monoclinic WMo2S6 [Cm] by r2SCAN+D3(BJ) (remark: doubtful) => electron band mass 0.59 m_e
RaI4 [P-1] by OFR2 (remark: doubtful) => electron band mass 0.60 m_e
monoclinic Y2Sc2AlN5 [C2/m] by r²SCAN => electron band mass 0.28 m_e
rhombohedral Mg3HgTeSe3 [R3m] by mBEEF => electron band mass 0.18 m_e
monoclinic LiH2N [C2/c], two-dimensional (2D) nanosheet, 1 layer by r2SCAN+D3(BJ) (remark: doubtful: two programs disagree under rVV10) => electron band mass 0.69 m_e
rhombohedral CdBr2 [R-3m], two-dimensional (2D) nanosheet, 2 layers by rVV10 => electron band mass 0.29 m_e
CdZnSiGeAs4 [I-4] by r²SCAN => electron band mass 0.06 m_e
monoclinic Cs3TlK4S4 [Pm] by HSE (remark: doubtful) => electron band mass 1.34 m_e
tetragonal Sc2MoO6 [P42/mnm] by SCAN+rVV10 => electron band mass 3.15 m_e
monoclinic CaMnCl6 [C2], two-dimensional (2D) nanosheet, 2 layers by rVV10 => electron band mass 4.89 m_e
monoclinic Ba3Zn2NiO6 [C2] by LDA+U => electron band mass 0.54 m_e
triclinic Al2Se2S [P1] by GGA-PBEsol (remark: doubtful: it relaxed to a cell whose proportions differ from the given one's by over 8%) => electron band mass 0.37 m_e
monoclinic Mo2S3Te [C2/m], two-dimensional (2D) nanosheet, 1 layer by r2SCAN+D3(BJ)-ATM => electron band mass 0.56 m_e
rhombohedral BiAsSe3 [R3m] by rVV10 (remark: doubtful: the gap is so narrow that the bands may be inverted) => electron band mass 0.42 m_e
trigonal Zn6TeS5 [P31m] by r²SCAN => electron band mass 0.19 m_e
2H-MoSSe [P63mc], sheet, 2 layers by DFT-LDA => electron band mass 0.50 m_e
monoclinic Sn2PtS4Se2 [Cm], two-dimensional (2D) nanosheet, 2 layers by rev-vdW-DF2 => electron band mass 1.05 m_e
rhombohedral K3Ag3Sb2 [R-3m] by vdW-DF3-opt2 => electron band mass 0.24 m_e
VCoSi [R-3m] by HSE => electron band mass 3.08 m_e
In2Sb4Te9 [Cm], sheet, 1 layer by rev-vdW-DF2 => electron band mass 0.51 m_e
monoclinic ScIn4N5 [Cm] by r²SCAN => electron band mass 0.15 m_e
monoclinic Ga2AlAs3 [C2] by PBEsol+D3 => electron band mass 0.05 m_e
rhombohedral Cs2K2HgSb2 [R-3m] by r2SCAN+SOC => electron band mass 0.30 m_e
Al5As3Sb2 [R3m] by DFT-LDA => electron band mass 0.09 m_e